Simulation summary

1. monoclinic CsLi3Nb2S12Ta2 [C2/m]: PBEsol enthalpy of formation -1.0 eV per atom
2. monoclinic AlAu2GaGe2Se8 [C2]: HSE06 crystal density 5.997 g/cm³, mean distance to the closest neighbouring atom 2.418 Å, length of lattice vector a 8.118 Å, lattice parameter b 10.65 Å, c-axis length 8.121 Å, β angle of the conventional unit cell 89.98 degrees
3. monoclinic AlAu3Pd [C2/m], point defect N_i^0, 30-site supercell, all Δμ = 0 relative to the elemental phases: LDA (remark: doubtful: it includes the strain energy of another functional's geometry) defect formation energy 0.4 eV
4. orthorhombic As2GaIn [Amm2], point defect Sn_As (next to 1 As and 5 In), 1 out of 24: HSE06 density of states N(E) averaged over approximately EF ± 0.4 eV 0.260 states/eV per atom